First-principles data

Experiment gives Cs2GeSe3 (monoclinic) a density of 4.232 g/cm³ (single crystal, calculated from X-ray cell). We ran r2SCAN+rVV10 on Cs2GeSe3 (C2/m) and found that its density ρ is 4.31 g cm⁻³, its energy above the convex hull of competing phases is -33 meV per atom and its atomisation energy per atom is 3.36 eV atom⁻¹. We ran DFT (r2SCAN) on HfGeSi (Cmcm) and found that its density ρ is 9.08 g cm⁻³, its energy above the convex hull of competing phases is 57 meV per atom, its atomisation energy per atom is 5.51 eV atom⁻¹ and its total density of states (TDOS) at E_F is 0.26 per eV per atom. We ran DFT (PBEsol) on Ca3Au5 (P-62m) and found that its density ρ is 10.35 g cm⁻³ and its total density of states (TDOS) at E_F is 0.32 per eV per atom. When MgHfCdB3 (P-3m1) is calculated with DFT (r2SCAN), the density ρ is 7.63 g cm⁻³, the energy above the convex hull of competing phases is 30 meV per atom, the atomisation energy per atom is 5.19 eV atom⁻¹ and the total density of states (TDOS) at E_F is 0.16 per eV per atom. In experiments on KBe2(BO3)F2 (R32), the density is 2.41 g/cm³ (single crystal). We ran DFT (r2SCAN) on KBe2(BO3)F2 (No. 155) and found that its density ρ is 2.44 g cm⁻³, its energy above the convex hull of competing phases is -26 meV per atom and its atomisation energy per atom is 5.81 eV atom⁻¹. When CsTlSeS2 (No. 9) is calculated with r2SCAN+rVV10, the density ρ is 5.31 g cm⁻³, the energy above the convex hull of competing phases is 48 meV per atom and the atomisation energy per atom is 3.04 eV atom⁻¹. When Ti2Mn3NiC (P4/mmm) is calculated with DFT (r2SCAN), the density ρ is 6.39 g cm⁻³, the energy above the convex hull of competing phases is 496 meV per atom, the atomisation energy per atom is 4.42 eV atom⁻¹ and the total density of states (TDOS) at E_F is 0.65 per eV per atom. When Ta2Nb (Cmme) is calculated with DFT (PBE), the density ρ is 13.80 g cm⁻³, the energy above the convex hull of competing phases is -1 meV per atom, the atomisation energy per atom is 7.75 eV atom⁻¹ and the total density of states (TDOS) at E_F is 1.39 per eV per atom. When ZrSiPo (No. 129) is calculated with rev-vdW-DF2, the density ρ is 7.61 g cm⁻³, the energy above the convex hull of competing phases is 0 meV per atom and the total density of states (TDOS) at E_F is 0.28 per eV per atom. When ZrTiTe2 (P-6m2) is calculated with r2SCAN+rVV10, the density ρ is 7.25 g cm⁻³, the energy above the convex hull of competing phases is 46 meV per atom, the atomisation energy per atom is 4.85 eV atom⁻¹ and the total density of states (TDOS) at E_F is 0.17 per eV per atom. When Ho2Mg (No. 63) is calculated with DFT (r2SCAN), the density ρ is 6.93 g cm⁻³ and the total density of states (TDOS) at E_F is 0.96 per eV per atom. When GaO(OH) (phase not stated) is measured, the density is 5.23 g/cm³ (orthorhombic). We ran DFT (r2SCAN) on beta-GaO(OH) and found that its density ρ is 5.40 g cm⁻³. When CsRb2Ta(O2)4 (No. 121) is calculated with DFT (r2SCAN), the density ρ is 4.80 g cm⁻³, the energy above the convex hull of competing phases is 100 meV per atom and the atomisation energy per atom is 4.30 eV atom⁻¹. We ran DFT (r2SCAN) on LiGaSi2O6 (No. 5) and found that its density ρ is 2.90 g cm⁻³, its energy above the convex hull of competing phases is 23 meV per atom and its atomisation energy per atom is 5.78 eV atom⁻¹. When LiMn2FeO6 (No. 146) is calculated with r2SCAN+U, the density ρ is 4.74 g cm⁻³. When YGeI (No. 164) is calculated with r2SCAN+rVV10, the density ρ is 5.43 g cm⁻³, the atomisation energy per atom is 4.41 eV atom⁻¹ and the total density of states (TDOS) at E_F is 0.328 per eV per atom.